Calculated properties

B7NP6 in I-4m2, -1.5% biaxial strain in the (001) plane
functional: SevenNet-0 (machine-learned potential)
volume: 10.7 Å³/atom

orthorhombic calcium zirconium trioxide in Pnma, +0.8% strain applied along the [010] axis
functional: CAM-B3LYP
onset of strong absorption (10 per μm): 9.118 eV
reflectance at 589 nm: 8.244 %
refractive index at 589 nm: 1.806
extinction coefficient at 589 nm: 0.000
refractive index at 193 nm: 1.980
extinction coefficient at 193 nm: 0.000
measured: unstrained CaZrO3 (orthorhombic perovskite, Pnma): refractive index 2.05 (at 589 nm, least principal value)

KTaF6 in R-3m
functional: DFT-PBEsol
volume: 17.4 Å³/atom

rhombohedral In3Al2N2As3 in R3m
functional: DFT-PBEsol
volume: 20.5 Å³/atom

rhombohedral Nb2Hf2C3 in R3m
functional: SG4
density of states within about 0.2 eV of the Fermi level: 0.408 states/eV per atom

trigonal WTa3Co7Cu in P3m1
functional: DFT-PBEsol
net moment: 0.21 μB/atom

Fe3SnGe in R-3m, spins parallel
functional: DFT-PBEsol
lattice constant a: 5.022 Å
lattice constant c: 19.79 Å
density: 8.269 g/cm³
mean distance to the nearest neighbour: 2.508 Å

tetragonal Ag2NiSn in P4/nmm
functional: HSE12
remark: doubtful: it relaxed to a cell whose proportions differ from the given one's by over 8%
calculated band gap: 0.00 eV

tetragonal Au2Bi2O2SSe in P4mm, same cell size and shape as Ag2Bi2O2SSe
functional: TASK
calculated smallest direct gap: 0.893 eV

tetragonal FeCo3Zn4 in P4/mmm
functional: DFT-PBEsol
net moment: 0.69 μB/atom

orthorhombic HfV3SiC2 in Cmcm
functional: DFT-PBEsol
calculated band gap: 0.00 eV

tetragonal Lu5Se4O in I4/mmm
functional: DFT-r2SCAN
density of states within about 0.2 eV of the Fermi level: 0.392 states/eV per atom